First-principles data

Cs$_{2}$CdBr$_{6}$ (P2/m) was studied in HSE, where its calculated least direct gap equals 2.90 eV.

NbReO6 (C2) was studied in HSE, where its calculated least direct gap equals 2.72 eV.

lanthanum oxyselenide (P$\bar{3}$m1) was studied in HSE, where its calculated least direct gap equals 3.62 eV.

Within HSE, calcium magnesium oxide (R$\bar{3}$m) is found to have a calculated least direct gap of 6.05 eV.

Within HSE06+D3, Al$_{2}$SbAs (Pmc2$_{1}$) is found to have a calculated least direct gap of 1.56 eV and a density of 4.16 g/cm³.

Within HSE, Rb$_{4}$GeO$_{4}$ (C2/c) is found to have a calculated least direct gap of 4.20 eV.

Within HSE, lutetium oxyhydroxide (Pmn2$_{1}$) is found to have a calculated least direct gap of 6.30 eV.

Within HSE, PtBe$_{5}$ (F$\bar{4}$3m) is found to have a calculated least direct gap of 1.08 eV.